| formula | symmetry | system | theory | result |
|---|---|---|---|---|
| ZnO (zinc monoxide) | - | Mo at the Zn position, in the q = +4 charge state | DFT (PBEsol) | distance from Mo to O (the nearest O) 1.77 Å; distance from Mo to O (the 2nd to 4th nearest O) 1.79 Å |
| α-aluminium oxide | No. 167 | Mo at the Al position, in the q = +3 charge state | r2SCAN meta-GGA | distance from Mo to O (the 3 nearest O) 1.83 Å; stretching force constant between Mo and O (the 3 nearest O) 20.6 eV/Å²; distance from Mo to O (the 4th to 6th nearest O) 1.98 Å; stretching force constant between Mo and O (the 4th to 6th nearest O) 7.9 eV/Å² |
| bixbyite indium sesquioxide | - | Mo at the In position, In position of site symmetry C2, defect charge +3 | DFT (PBEsol) | distance from Mo to O (the 4 nearest O) 1.85 Å; stretching force constant between Mo and O (the 4 nearest O) 14.7 eV/Å²; distance from Mo to O (the 5th to 6th nearest O) 2.18 Å; stretching force constant between Mo and O (the 5th to 6th nearest O) 0.5 eV/Å² |
| rutile tin(IV) oxide | No. 136 | Mo at the Sn position, in the q = +2 charge state | DFT (PBEsol) | distance from Mo to O (the 4 nearest O) 1.92 Å; stretching force constant between Mo and O (the 4 nearest O) 7.5 eV/Å²; distance from Mo to O (the 5th to 6th nearest O) 1.96 Å; stretching force constant between Mo and O (the 5th to 6th nearest O) 4.7 eV/Å² |